{"compound": "B diffusion along the Σ5 (310)[001] symmetric tilt grain boundary in fcc Cu", "method": "r2SCAN meta-GGA", "remark": "this method missed its lab check", "B_i migration barrier, [001] direction [eV]": 1.07, "B_i migration barrier, [1-30] direction [eV]": 1.55}
{"compound": "B diffusion along the coincidence interface of Mo(001) with TiN(001)", "system": "matched at 8:9 surface cells, rotated by 45°, TiN strained by -0.7% and -0.7%", "method": "r2SCAN meta-GGA", "remark": "this method missed its lab check; an idealized interface", "B_i migration barrier, [010] direction [eV]": 1.55, "B_i migration barrier, [-100] direction [eV]": 1.55}
{"compound": "B diffusion along the Σ19 (116)[1-10] symmetric tilt grain boundary in bcc W", "method": "r2SCAN meta-GGA", "remark": "this method missed its lab check; may depend on the cell's width", "B_i migration barrier, [33-1] direction [eV]": 3.86}
{"compound": "B atom migration along the coincidence-matched Ir(111)/TiN(111) heterointerface with N-terminated TiN", "system": "matched at 16:13 surface cells, rotated by 13.9°, TiN strained by 0.8% and 0.8%", "method": "r2SCAN meta-GGA", "remark": "this method missed its lab check; an idealized interface", "B_i migration barrier, [-101] direction [eV]": 1.26, "B_i migration barrier, [1-21] direction [eV]": 1.26}